Calculations on Ni5Ir (P-62m) with r²SCAN yield a plasma energy ħω_p of 4.66 eV, an rms Fermi velocity ⟨v_F²⟩^(1/2) of 2.84 ×10⁵ m/s, a ρ0 × λ of 9.12 ×10⁻¹⁶ Ω m², a smallest intraband plasma frequency of 4.29 eV, a maximum plasma frequency of 4.83 eV and a figure of merit ρλ along the optimal transport axis of 8.10 ×10⁻¹⁶ Ω m². With r²SCAN, we obtain for Hf3Si2 (P4/mbm) a plasma energy ħω_p of 3.55 eV, an rms Fermi velocity ⟨v_F²⟩^(1/2) of 3.65 ×10⁵ m/s, a ρ0 × λ of 14.9 ×10⁻¹⁶ Ω m², a smallest intraband plasma frequency of 3.28 eV, a maximum plasma frequency of 4.04 eV and a figure of merit ρλ along the optimal transport axis of 11.4 ×10⁻¹⁶ Ω m². With r²SCAN, we obtain for Y3GaSi3 (Imm2) a plasma energy ħω_p of 3.17 eV, an rms Fermi velocity ⟨v_F²⟩^(1/2) of 4.78 ×10⁵ m/s, a ρ0 × λ of 24.6 ×10⁻¹⁶ Ω m², a smallest intraband plasma frequency of 2.44 eV, a maximum plasma frequency of 4.22 eV and a figure of merit ρλ along the optimal transport axis of 13.7 ×10⁻¹⁶ Ω m². Calculations on Ta4SnB3 (P63/mmc) with r²SCAN yield a plasma energy ħω_p of 3.89 eV, an rms Fermi velocity ⟨v_F²⟩^(1/2) of 6.13 ×10⁵ m/s, a ρ0 × λ of 23.0 ×10⁻¹⁶ Ω m², a smallest intraband plasma frequency of 3.26 eV, a maximum plasma frequency of 4.17 eV and a figure of merit ρλ along the optimal transport axis of 20.3 ×10⁻¹⁶ Ω m². With r²SCAN, we obtain for NiCo2S4 (Fd-3m) a plasma energy ħω_p of 2.75 eV, an rms Fermi velocity ⟨v_F²⟩^(1/2) of 3.12 ×10⁵ m/s and a ρ0 × λ of 22.2 ×10⁻¹⁶ Ω m². Calculations on K7N12Cl (R-3) with r²SCAN yield a plasma energy ħω_p of 1.16 eV, an rms Fermi velocity ⟨v_F²⟩^(1/2) of 1.66 ×10⁵ m/s, a ρ0 × λ of 63.8 ×10⁻¹⁶ Ω m², a smallest intraband plasma frequency of 0.84 eV, a maximum plasma frequency of 1.29 eV and a figure of merit ρλ along the optimal transport axis of 53.1 ×10⁻¹⁶ Ω m². Calculations on Ca5Cd3 (P4/mmm) with r²SCAN yield a plasma energy ħω_p of 4.74 eV, an rms Fermi velocity ⟨v_F²⟩^(1/2) of 5.89 ×10⁵ m/s, a ρ0 × λ of 14.4 ×10⁻¹⁶ Ω m², a smallest intraband plasma frequency of 4.65 eV, a maximum plasma frequency of 4.79 eV and a figure of merit ρλ along the optimal transport axis of 14.2 ×10⁻¹⁶ Ω m². With r²SCAN, we obtain for YPt7Sb2 (I4/mmm) a plasma energy ħω_p of 4.43 eV, an rms Fermi velocity ⟨v_F²⟩^(1/2) of 7.29 ×10⁵ m/s, a ρ0 × λ of 19.2 ×10⁻¹⁶ Ω m², a smallest intraband plasma frequency of 4.41 eV, a maximum plasma frequency of 4.44 eV and a figure of merit ρλ along the optimal transport axis of 19.0 ×10⁻¹⁶ Ω m².